Computed values

Within HSE06 on r²SCAN geometries, an H atom (neighbours Zn at 1.68 Å (which has 2 O), Ga at 1.73 Å (3 O); nearest O at 2.58 and 2.59 Å) at an O vacancy holding two H (charge +1; as two H on metals; the missing O was bonded to 1 Ga and 2 Zn; nearest metals Zn at 1.8 Å, Ga at 2.2 Å, Zn at 2.5 Å, Zn at 3.3 Å and Ga at 3.7 Å) in amorphous InGaZnO4 of low density (5.53 g/cm³) (remark: a learned potential made the glass; the structure isn't a minimum in HSE06; this form is never the stable one in HSE06) is found to have an isotropic ¹H hyperfine coupling of 285 MHz, a principal ¹H hyperfine value (smallest in size) of 282 MHz, a principal ¹H hyperfine value (middle in size) of 283 MHz and a principal ¹H hyperfine value (largest in size) of 289 MHz.